Simulation summary

Crystal & Symmetry & Case & Theory & Remark & Highest phonon wavenumber at q = 0 (without LO–TO splitting) [cm-1] \\
\hline
Sn3As4 & P-43m & at 3 GPa & DFT-LDA & without LO-TO splitting & 237 \\
AgNb2 & P4/nmm, #129 & - & GGA-PBEsol & without LO-TO splitting & 228 \\
HfNi2Ru2Ti2Zr & P-4m2, #115 & - & GGA-PBEsol & without LO-TO splitting & 275 \\
AgAu2InSn2 & P-4m2, #115 & - & GGA-PBEsol & without LO-TO splitting & 153 \\